Calculated properties

r2SCAN run on Sr(NO3)2 (space group Pa-3), (110) surface, ending in half a plane of O over NO2 finished: surface energy = 0.3 J/m2